Calculated properties

RbNa2Hg2Br7 [Imm2] by r2SCAN+rVV10 -> average volume of rubidium atoms by Bader partitioning 31.5 Å3, average volume of sodium atoms by Bader partitioning 9.4 Å3, average volume of mercury atoms by Bader partitioning 22.4 Å3, average volume of bromine atoms by Bader partitioning 38.8 Å3
RbAt2F [P4/mmm] by r2SCAN+rVV10 -> average volume of rubidium atoms by Bader partitioning 28.7 Å3, average volume of astatine atoms by Bader partitioning 49.5 Å3, average volume of fluorine atoms by Bader partitioning 16.6 Å3
InAuPtMg [P4mm] by DFT-r2SCAN -> average volume of magnesium atoms by Bader partitioning 5.4 Å3, average volume of platinum atoms by Bader partitioning 24.3 Å3, average volume of gold atoms by Bader partitioning 24.8 Å3, average volume of indium atoms by Bader partitioning 16.0 Å3
ordered PtGa0.25Al0.75 [R3] by DFT-r2SCAN -> average volume of platinum atoms by Bader partitioning 22.7 Å3, average volume of gallium atoms by Bader partitioning 10.9 Å3, average volume of aluminum atoms by Bader partitioning 5.0 Å3
MnCr2B2 [P4/mbm] by DFT-r2SCAN -> average volume of chromium atoms by Bader partitioning 8.9 Å3, average volume of manganese atoms by Bader partitioning 9.8 Å3, average volume of boron atoms by Bader partitioning 8.7 Å3
PtRhZr6 [I4/mmm] by DFT-r2SCAN -> average volume of zirconium atoms by Bader partitioning 18.9 Å3, average volume of rhodium atoms by Bader partitioning 23.2 Å3, average volume of platinum atoms by Bader partitioning 25.4 Å3
PtMnSbO6 [Pc] by r2SCAN+U -> average volume of manganese atoms by Bader partitioning 7.7 Å3, average volume of platinum atoms by Bader partitioning 12.4 Å3, average volume of antimony atoms by Bader partitioning 9.2 Å3, average volume of oxygen atoms by Bader partitioning 11.6 Å3
PuAc2Rb3Se6 [C2/m] by r2SCAN+rVV10 -> average volume of rubidium atoms by Bader partitioning 29.4 Å3, average volume of actinium atoms by Bader partitioning 26.1 Å3, average volume of plutonium atoms by Bader partitioning 22.4 Å3, average volume of selenium atoms by Bader partitioning 41.9 Å3
K2SiTe5 [I4/mcm] by r2SCAN+rVV10 -> average volume of potassium atoms by Bader partitioning 21.9 Å3, average volume of silicon atoms by Bader partitioning 16.1 Å3, average volume of tellurium atoms by Bader partitioning 41.6 Å3
ScSe2I2 [P-1] by r2SCAN+rVV10 -> average volume of scandium atoms by Bader partitioning 11.2 Å3, average volume of selenium atoms by Bader partitioning 30.8 Å3, average volume of iodine atoms by Bader partitioning 46.5 Å3
NbTi5 [Amm2] by DFT-r2SCAN -> average volume of titanium atoms by Bader partitioning 15.9 Å3, average volume of niobium atoms by Bader partitioning 25.7 Å3
C15H17N3O2S [P-1] by r2SCAN+rVV10 -> average volume of carbon atoms by Bader partitioning 9.4 Å3, average volume of hydrogen atoms by Bader partitioning 6.1 Å3, average volume of oxygen atoms by Bader partitioning 16.8 Å3, average volume of nitrogen atoms by Bader partitioning 10.9 Å3, average volume of sulfur atoms by Bader partitioning 30.1 Å3
Sm2PmRb3S6 [C2/m] by r2SCAN+rVV10 -> average volume of rubidium atoms by Bader partitioning 27.6 Å3, average volume of promethium atoms by Bader partitioning 18.6 Å3, average volume of samarium atoms by Bader partitioning 18.0 Å3, average volume of sulfur atoms by Bader partitioning 33.7 Å3
Zn5Ir2Ca5 [C2/m] by DFT-r2SCAN -> average volume of calcium atoms by Bader partitioning 15.2 Å3, average volume of iridium atoms by Bader partitioning 31.4 Å3, average volume of zinc atoms by Bader partitioning 28.3 Å3
Al9NiSr [P63/mmc] by DFT-r2SCAN -> average volume of strontium atoms by Bader partitioning 19.4 Å3, average volume of nickel atoms by Bader partitioning 30.3 Å3, average volume of aluminum atoms by Bader partitioning 16.5 Å3
Ca2TaIr3 [P63/mmc] by DFT-r2SCAN -> average volume of calcium atoms by Bader partitioning 12.3 Å3, average volume of tantalum atoms by Bader partitioning 15.5 Å3, average volume of iridium atoms by Bader partitioning 23.8 Å3
VFe2O4 [C2/m] by r2SCAN+U -> average volume of iron atoms by Bader partitioning 9.3 Å3, average volume of vanadium atoms by Bader partitioning 7.7 Å3, average volume of oxygen atoms by Bader partitioning 12.2 Å3
Zn2PtNi [Pmmn] by DFT-r2SCAN -> average volume of nickel atoms by Bader partitioning 11.8 Å3, average volume of platinum atoms by Bader partitioning 19.0 Å3, average volume of zinc atoms by Bader partitioning 10.6 Å3
BaRh2Sb2 [P4/nmm] by DFT-r2SCAN -> average volume of barium atoms by Bader partitioning 24.8 Å3, average volume of rhodium atoms by Bader partitioning 21.8 Å3, average volume of antimony atoms by Bader partitioning 23.9 Å3
CrO2F2 [P21/c] by r2SCAN+rVV10 -> average volume of chromium atoms by Bader partitioning 6.4 Å3, average volume of oxygen atoms by Bader partitioning 14.9 Å3, average volume of fluorine atoms by Bader partitioning 12.5 Å3
IrRhFe14 [P4/mmm] by DFT-r2SCAN -> average volume of iron atoms by Bader partitioning 11.4 Å3, average volume of rhodium atoms by Bader partitioning 16.4 Å3, average volume of iridium atoms by Bader partitioning 18.6 Å3
Rh4Sn3Si [Pm] by DFT-r2SCAN -> average volume of rhodium atoms by Bader partitioning 18.6 Å3, average volume of tin atoms by Bader partitioning 17.9 Å3, average volume of silicon atoms by Bader partitioning 12.9 Å3
Al6Cu6Ca [Immm] by DFT-r2SCAN -> average volume of calcium atoms by Bader partitioning 12.7 Å3, average volume of copper atoms by Bader partitioning 16.9 Å3, average volume of aluminum atoms by Bader partitioning 12.1 Å3
UNa4O5 [I4/m] by DFT-r2SCAN -> average volume of sodium atoms by Bader partitioning 8.1 Å3, average volume of uranium atoms by Bader partitioning 14.6 Å3, average volume of oxygen atoms by Bader partitioning 16.6 Å3
GaAu2NiO4 [P-3m1] by r2SCAN+U -> average volume of nickel atoms by Bader partitioning 8.0 Å3, average volume of gold atoms by Bader partitioning 18.4 Å3, average volume of gallium atoms by Bader partitioning 7.0 Å3, average volume of oxygen atoms by Bader partitioning 10.6 Å3
Al3PtY3Ge2 [P-62m] by DFT-r2SCAN -> average volume of yttrium atoms by Bader partitioning 15.7 Å3, average volume of platinum atoms by Bader partitioning 36.1 Å3, average volume of aluminum atoms by Bader partitioning 11.4 Å3, average volume of germanium atoms by Bader partitioning 30.2 Å3
RhW4Ta5 [P4/mmm] by DFT-r2SCAN -> average volume of tantalum atoms by Bader partitioning 14.5 Å3, average volume of tungsten atoms by Bader partitioning 18.8 Å3, average volume of rhodium atoms by Bader partitioning 18.8 Å3
Ni2HfYP2 [P63/mmc] by DFT-r2SCAN -> average volume of yttrium atoms by Bader partitioning 14.6 Å3, average volume of hafnium atoms by Bader partitioning 13.0 Å3, average volume of nickel atoms by Bader partitioning 14.3 Å3, average volume of phosphorus atoms by Bader partitioning 18.7 Å3
Ca2InS4 [P-1] by DFT-r2SCAN -> average volume of calcium atoms by Bader partitioning 13.6 Å3, average volume of indium atoms by Bader partitioning 17.4 Å3, average volume of sulfur atoms by Bader partitioning 30.2 Å3
Ca2Ni3CuP4 [P-4m2] by DFT-r2SCAN -> average volume of calcium atoms by Bader partitioning 12.2 Å3, average volume of nickel atoms by Bader partitioning 12.5 Å3, average volume of copper atoms by Bader partitioning 12.5 Å3, average volume of phosphorus atoms by Bader partitioning 18.0 Å3
Cs8Bi2S [Immm] by r2SCAN+rVV10 -> average volume of cesium atoms by Bader partitioning 41.8 Å3, average volume of bismuth atoms by Bader partitioning 70.1 Å3, average volume of sulfur atoms by Bader partitioning 46.4 Å3
NiLa2Ge3 [Fmmm] by DFT-r2SCAN -> average volume of lanthanum atoms by Bader partitioning 22.8 Å3, average volume of nickel atoms by Bader partitioning 18.0 Å3, average volume of germanium atoms by Bader partitioning 23.4 Å3